First-principles data

Formula; System; Method; Remark; Result
amorphous Si3N4 with 4.3 NH2 and 4.3 NH per nm²; etch step (*N)3Si(NH2) + HF(g) → (*N)2SiF(NH2) + *NH (HF breaking the Si-N back bond), at the Si that starts bonded to N at 1.72, N at 1.75, N at 1.77 and N at 1.77 Å, whose 1.77 Å bond breaks, 1.16 nm² cell; RPBE//r2SCAN+rVV10; "r2SCAN+rVV10 missed its lab check on barriers; a higher saddle may lie on the way; its edge-sharing tetrahedra may be unusually reactive; one patch of a glass that a learned potential made; one site of one small amorphous model; the saddle covers only a later part of the step; the surface is metastable, as it has a lower form"; "activation barrier (from the adsorbed state) 2.00 eV; transition-state energy (relative to the separated reactants) 1.35 eV"
amorphous SiO2 at 4.1 OH per nm² with surface O-MoOF3* formed via O-H* + MoOF4 → O-MoOF3* + HF; reaction MoOF3* + H2 → MoHF3(OH)*, 1.45 nm² cell; r2SCAN+rVV10; "not checked against measurements; one patch of a glass that a learned potential made; the slab has a lower form"; "activation barrier (from the adsorbed state) 2.28 eV; transition-state energy (relative to the separated reactants) 2.19 eV; reaction energy (from the separated reactants to the adsorbed products) 1.19 eV"
Si0.5Ge0.5(100)-(2×1), with one H on each dimer atom; etch step (*Ge)2(*SiH)Ge(OH) + H2O(g) → (*Ge)(*SiH)Ge(OH)2 + *GeH (H2O breaking the Ge-Ge back bond), 1.22 nm² cell; HSE06-D3(BJ)//r2SCAN+rVV10 with a ωB97M-V cluster correction; "r2SCAN+rVV10 missed its lab check on barriers; one random arrangement of the alloy"; "activation barrier (from the adsorbed state) 1.80 eV; transition-state energy (relative to the separated reactants) 1.33 eV; reverse barrier 0.95 eV"
4H-SiC(0001) surface with each topmost Si atom terminated by one F atom; etch step (*C)3SiF + H(g) → (*C)2SiHF + *C• (H• breaking the Si-C back bond, from the Si side), 0.98 nm² cell; HSE06-D3(BJ)//r2SCAN+rVV10; "this method missed its lab check on barriers; a higher saddle may lie on the way; a lower path may exist; on the hexagonally stacked one of this polytype's two terraces; semilocal DFT tends to lower or remove radicals' barriers"; "activation barrier (from the adsorbed state) 1.14 eV; transition-state energy (relative to the separated reactants) 1.11 eV; reverse barrier 0.13 eV; overall barrier (largest rise from any state to a later one) 1.14 eV"
Si(100)-(2×1), with one Cl on each dimer atom; reaction aniline → NHPh* + H* (by N-H scission, opening one of the surface's Si-Si bonds), 1.18 nm² cell; rev-vdW-DF2//r2SCAN+rVV10; r2SCAN+rVV10 missed its lab check on barriers; "activation barrier (from the adsorbed state) 1.49 eV; transition-state energy (relative to the separated reactants) 1.14 eV"
a-Al2O3 slab with 7.2 surface OH per nm²; "reaction C5H7O2* + H2 → Hacac + H* at a full inhibitor layer of acetylacetone (enol) (bound by Hacac + OH* → C5H7O2* + H2O; 3.6 per nm²), 1.11 nm² cell"; r2SCAN+rVV10; "this method missed its lab check on layers' densities and losses; one patch of a glass that a learned potential made; the slab has a lower form"; "activation barrier (from the adsorbed state) 1.77 eV; transition-state energy (relative to the separated reactants) 1.63 eV; reaction energy (from the separated reactants to the adsorbed products) 1.60 eV; reaction energy (from the separated reactants to the separated products) 2.18 eV; desorption energy of the gaseous product 0.58 eV"
a-TiO2 slab with 4.1 surface OH per nm²; reaction O-H* + Hf(NO3)4 → O-Hf(NO3)3* + HNO3, 1.46 nm² cell; HSE06-D3(BJ)//r2SCAN+rVV10; "r2SCAN+rVV10 missed its lab check on barriers; one patch of a glass that a learned potential made"; "activation barrier (from the adsorbed state) 0.74 eV; transition-state energy (relative to the separated reactants) -0.99 eV"
clean Ge(001)-(2×1); reaction GeH4(g) → GeH3* + H* (dissociative adsorption) at the two atoms of one dimer (bare Ge and bare Ge), 2.56 nm² cell; HSE06-D3(BJ)//r2SCAN+rVV10; r2SCAN+rVV10 missed its lab check on barriers; "activation barrier (from the adsorbed state) 0.72 eV; transition-state energy (relative to the separated reactants) 0.22 eV; reverse barrier 1.91 eV; overall barrier (largest rise from any state to a later one) 0.72 eV"
hydroxylated monoclinic HfO2(001), with 7.6 bridging OH per nm²; reaction O-H* + InMe3 → O-InMe2* + CH4 (first ligand exchange), 1.06 nm² cell; r2SCAN+rVV10; this method missed its lab check on barriers; "activation barrier (from the adsorbed state) 0.49 eV; transition-state energy (relative to the separated reactants) -0.71 eV; reverse barrier (from the adsorbed products) 1.75 eV; overall barrier (largest rise from any state to a later one, desorption included) 0.49 eV"
Cu2O(100) surface bearing 5.6 bridging OH groups per nm², representing the native oxide of copper; reaction O-H* + HfCp(OMe)3 → O-Hf(C5H5)(OMe)2* + MeOH (HfCp(OMe)3 = (cyclopentadienyl)trimethoxohafnium), 1.43 nm² cell; optB88-vdW//r2SCAN+rVV10; r2SCAN+rVV10 missed its lab check on barriers; "activation barrier (from the adsorbed state) 0.21 eV; transition-state energy (relative to the separated reactants) -1.02 eV"
bare TiN(100); "reaction [C6H13S]* + Ru(tmm)(CO)3 → [C6H13S]Ru(tmm)(CO)2* + CO (Ru(tmm)(CO)3 = tricarbonyl(trimethylenemethane)ruthenium) at a full inhibitor layer of hexanethiol (bound by HexSH → C6H13S* + ½ H2; 5.6 per nm²), less one molecule per cell,, 1.78 nm² cell"; optB88-vdW//r2SCAN+rVV10; "not checked against measurements; a higher saddle may lie on the way; an unconfirmed saddle; its electronic state is in doubt; other bonds change too"; activation barrier (from the adsorbed state) 3.10 eV
Re(0001) with 1.0 F per nm² on its terrace; etch step *ReO3 + *F → ReO3F(g) (the Re is an adatom, and takes F from the terrace), 1.05 nm² cell; r2SCAN+rVV10; not checked against measurements; "activation barrier 0.99 eV; overall barrier (largest rise from any state to a later one, desorption included) 3.41 eV"
adsorbate-free α-MoO3(010); ligand transfer O* + COF2 → O-COF* + F*, which hands F to a top Mo atom (originally bonded to 6 O), 1.29 nm² cell; RPBE//r2SCAN+rVV10; "not checked against measurements; the slab may be too thin"; "activation barrier (from the adsorbed state) 1.77 eV; transition-state energy (relative to the separated reactants) 2.05 eV; reverse barrier 0.99 eV; overall barrier (largest rise from any state to a later one) 2.05 eV"
Mo(110) with 3.6 F/nm² on the terrace; etch step *MoF + *F → MoF2(g) (the Mo is an adatom, and takes F from the terrace), 1.12 nm² cell; rev-vdW-DF2//r2SCAN+rVV10; "not checked against measurements; a higher saddle may lie on the way"; "activation barrier 0.72 eV; reverse barrier (from the adsorbed products) 0.54 eV"
0.25 ML O(hcp)/Ru(0001) in the (2×2) phase; reaction RuCp2 → Ru(C5H5)* + C5H5* (RuCp2 = bis(cyclopentadienyl)ruthenium), 1.01 nm² cell; rev-vdW-DF2//r2SCAN+rVV10; "r2SCAN+rVV10 missed its lab check on barriers; the saddle covers only part of the step"; "activation barrier (from the adsorbed state) 0.89 eV; transition-state energy (relative to the separated reactants) 0.02 eV"